Calculated properties

Formula, Symmetry, System, Method, WF [eV]
AlO5Ti2(001), Cmcm, film thickness 4.8 Å, r2SCAN, 3.4
Pt7Ti(100), I4/mmm, film thickness 7.8 Å, PBEsol, 5.4
GeSnTe3, P-31m, "2D form, number of layers: 2", LDA, 5.0
Al3Cu2Ni2(11-20), R3m, film thickness 4.0 Å, AM05, 4.1